Simulation summary

| formula | functional | Hirshfeld charge of Ru in the first reactant [e] | reacting H-Cl bond distance in reactant 2 [angstrom] | second-reactant Mayer bond order for the H–Cl bond that undergoes reaction |
|---|---|---|---|---|
| the gas-phase addition RuOF4 + HCl → Ru(OH)ClF4 | ωB97X-D3(BJ) | 1.00 | 1.28 | 0.99 |